DFT results

With r2SCAN, we obtain for Sc<sub>2</sub>PdCu<sub>2</sub> (space group No. 127) a calculated energy band gap of 0.00 eV.
Calculations on a neutral Cd-on-Mg antisite (site 2 of 2) in MgCdHgS3 (space group Cm) (24-atom cell, from the pure elements) with r2SCAN yield a formation energy E<sub>f</sub> of 1.67 eV.
With r2SCAN, we obtain for Pd-site In in ordered ZrPdCuGa<sub>0.5</sub>Al<sub>0.5</sub> (space group No. 115) (with 12.5% indium) an electronic DOS in a window of about ±0.4 eV centered on the Fermi energy of 0.295 states/eV per atom.
Calculations on Sc<sub>10</sub>Sb<sub>3</sub>As<sub>5</sub>Se<sub>2</sub> (space group No. 6) with BEEF-vdW (remark: doubtful: it includes the strain energy of another functional's geometry) yield a formation energy from the elements of -1.25 eV atom⁻¹.
Calculations on Si-site Al (site 1 of 3) in NbTi<sub>5</sub>Si<sub>6</sub> (space group No. 71) (1/12 substitution) with optB88-vdW yield an electronic DOS in a window of about ±0.4 eV centered on the Fermi energy of 0.591 states/eV per atom.
Calculations on Cu-site Sb in orthorhombic CuGeO<sub>3</sub> (1/8 substitution) with r²SCAN+D3(BJ) (remark: not the ground state) yield a cell length a of 9.387 Å, a b of 2.954 Å, a lattice constant c of 4.747 Å, an average nearest-neighbor distance at the 4-coordinate dopant site of 2.094 Å and a lattice volume change on a per-atom basis of 11.14 %.
With HSE06, we obtain for W substituting for Cr (site 1 of 2) in Cr2HfZrN4 (space group R3m) (1 in 8) a net spin magnetization integrated over the cell of 16.11 μ_B and a highest spin magnetic moment among all atomic sites of 2.501 μ_B.
Calculations on Mg<sub>2</sub>AgInS<sub>4</sub> (space group No. 8) with PET-MAD-S 1.6 (machine-learned potential) yield a cell volume per atom of 23.6 A^3/atom.
Calculations on Fe<sub>5</sub>Ni<sub>7</sub> (space group No. 12) with EAM (force field) (remark: without LO-TO splitting) yield a top zone-centre optical mode of 309 cm-1.
With HSE06, we obtain for Fe<sub>2</sub>Co<sub>5</sub>Ni<sub>2</sub>Pd<sub>3</sub> (space group No. 12) a highest spin magnetic moment among all atomic sites of 3.478 μ_B.
With HISS, we obtain for Pb<sub>2</sub>SnSSe<sub>2</sub> (space group No. 164) a calculated smallest valence-to-conduction band gap at the same k-point of 0.540 eV.
With PBEsol, we obtain for a neutral Ge antisite on the Cu site (site 2 of 3) in La<sub>2</sub>AgCu<sub>4</sub>Ge<sub>3</sub> (space group No. 115) (relative to the pure elements, supercell of 30 atoms) a formation energy E<sub>f</sub> of 0.41 eV.